Within PET-MAD-S 1.6 (machine-learned potential), Sb$_{Hg}$ (next to 3 S and 1 Se) in rhombohedral Cd2 Hg2 S3 Se1 (R3m, No. 160) (site fraction 1/8) is found to have a substitution energy of 1.06 eV.